* Co3Fe3Mn2 in #25, +1.2% uniaxial strain along [100]: GGA-PBEsol (remark: doubtful) magnetic moment 0.32 μ_B/atom
* Fe3Se3Tl in #176, on the lattice of Fe3TlTe3: PW91 magnetic moment 0.87 μ_B/atom
* C2NbSi in #156, +2.4% uniaxial strain along [0001]: GGA-PBEsol average DOS within approximately ±0.4 eV of the Fermi level 0.231 states/eV per atom, ΔE vs. the undeformed cell 7.948 meV per atom, axial stress under uniaxial loading (tensile positive) 8.961 GPa
* calcium nitride fluoride (Ca2NF) in #164: LDA calculated band gap Eg 1.73 eV
* RbCsAu6S4 in Cm: GGA-PBE CBM effective mass 0.37 m₀
* C3Si2Zr5 in #166: PET-OMat-S (machine-learned potential) formation energy from the elements -0.84 eV per atom
* Mg2ZnO3 in P-3m1, -1% biaxial strain in the (11-20) plane: WC hole effective mass mh* harmonically averaged over directions 1.061 m₀
* MoHfP2 in P-3m1, +3.6% uniaxial strain along [11-20], other dimensions held: r²SCAN average DOS within approximately ±0.2 eV of the Fermi level 0.421 states/eV per atom